Computed values

aqueous species Cr(C2H6O7P2)(H2O)4⁺, octahedral, quartet, ligand bound by 2 phosphoryl O, protonated at alcohol O and phosphoryl O ×2; ligand, in any protonation state: 1-hydroxyethane-1,1-diphosphonate / B3LYP-D4/C-PCM with no outer waters / shortest bond length from Cr to the ligand's phosphoryl O 1.915 Å / longest bond length from Cr to the ligand's phosphoryl O 1.926 Å / shortest bond length from Cr to water 2.015 Å / longest bond length from Cr to water 2.044 Å